PBE+D4 run on AgZn3 intermetallic (P-6m2, No. 187), (0001) in-plane biaxial strain of +1.2% finished: average of the two in-plane principal stresses (tension taken as positive) = 1.808 GPa
PBEsol run on barium strontium zirconium oxide (BaSrZr2O6) (Amm2, No. 38), under biaxial strain of +3.6% in the (001) plane, other dimensions fixed finished: average of the two in-plane principal stresses (tension taken as positive) = 11.52 GPa
PBEsol run on Ga2S2Te (I4_1md, No. 109), under biaxial strain of +2.4% in the (001) plane, other dimensions fixed finished: average of the two in-plane principal stresses (tension taken as positive) = 1.566 GPa
GFN1-xTB (tight binding) run on NbWS3Se (C2/m, No. 12), (100) in-plane biaxial strain of +0.75% finished: average of the two in-plane principal stresses (tension taken as positive) = 1.192 GPa
PBEsol run on IrCo2Cu2Al10 intermetallic (P4mm, No. 99), under biaxial strain of +3% in the (001) plane, other dimensions fixed (remark: doubtful) finished: average of the two in-plane principal stresses (tension taken as positive) = 6.662 GPa
PBEsol run on Pb3Sn3S5Se (Cm), -3% biaxial strain in the (001) plane finished: average of the two in-plane principal stresses (tension taken as positive) = -2.623 GPa
PET-OMat-S (machine-learned potential) run on potassium gadolinium iridium selenide (KGdIr2Se6) (P4/mmm, No. 123), (001) in-plane biaxial strain of +2.4% finished: average of the two in-plane principal stresses (tension taken as positive) = 2.201 GPa
PBEsol run on rhombohedral BaTiO3, under biaxial strain of +3% in the (0001) plane, other dimensions fixed finished: average of the two in-plane principal stresses (tension taken as positive) = 8.221 GPa
PBEsol run on indium gallium aluminum antimonide (In2Ga3AlSb6) (Pmm2, No. 25), under biaxial strain of +2.4% in the (100) plane, other dimensions fixed finished: average of the two in-plane principal stresses (tension taken as positive) = 2.444 GPa
vdW-DF run on Sn2Si3Ge5 (I-4m2, No. 119), (001) in-plane biaxial strain of +2.4% finished: average of the two in-plane principal stresses (tension taken as positive) = 2.080 GPa
PBEsol run on Hf2ZrNbO8 (Pmm2), +2% biaxial strain in the (001) plane finished: average of the two in-plane principal stresses (tension taken as positive) = 11.42 GPa
PBE run on cubic ZnSe, under biaxial strain of +1% in the (001) plane, other dimensions fixed (remark: doubtful) finished: average of the two in-plane principal stresses (tension taken as positive) = 1.214 GPa
PBEsol run on scandium indium nitride (Sc4InN5) (R-3m, No. 166), under biaxial strain of +3% in the (0001) plane, other dimensions fixed finished: average of the two in-plane principal stresses (tension taken as positive) = 13.76 GPa
PBEsol run on tantalum niobium oxide (TaNbO5) (Pm, No. 6), under biaxial strain of +3% in the (001) plane, other dimensions fixed finished: average of the two in-plane principal stresses (tension taken as positive) = 14.71 GPa
PBEsol run on CdZn2In2O6 (R3m), +1.6% biaxial strain in the (11-20) plane, other dimensions held finished: average of the two in-plane principal stresses (tension taken as positive) = 4.417 GPa
PBEsol run on hafnium zirconium oxide (Hf3ZrO8) (Amm2, No. 38), under biaxial strain of +1.5% in the (010) plane, other dimensions fixed finished: average of the two in-plane principal stresses (tension taken as positive) = 5.876 GPa
PBEsol run on Hf3Nb2O10 (I4/mmm), +2.4% biaxial strain in the (001) plane finished: average of the two in-plane principal stresses (tension taken as positive) = 13.85 GPa
PBEsol run on Ge5SiN8 (F-43m, No. 216), (001) in-plane biaxial strain of -2% finished: average of the two in-plane principal stresses (tension taken as positive) = -9.676 GPa
PBE run on CoAsP (P21), -3.6% biaxial strain in the (001) plane (remark: doubtful) finished: average of the two in-plane principal stresses (tension taken as positive) = -13.90 GPa
PBEsol run on GeSiN2O (Cc, No. 9), (010) in-plane biaxial strain of +1.5% finished: average of the two in-plane principal stresses (tension taken as positive) = 4.000 GPa
rev-vdW-DF2 run on WMoTe4 (P-6m2), -1.5% biaxial strain in the (0001) plane finished: average of the two in-plane principal stresses (tension taken as positive) = -2.413 GPa
optB88-vdW run on NbPt3S6Se2 (P2/m), -3% biaxial strain in the (100) plane finished: average of the two in-plane principal stresses (tension taken as positive) = -4.108 GPa
EAM (force field) run on Co2PtPd intermetallic (P4mm, No. 99), under biaxial strain of -3.6% in the (110) plane, other dimensions fixed finished: average of the two in-plane principal stresses (tension taken as positive) = -18.57 GPa
r²SCAN run on In5Al3N4P4 (P3m1), +2% biaxial strain in the (0001) plane finished: average of the two in-plane principal stresses (tension taken as positive) = 3.330 GPa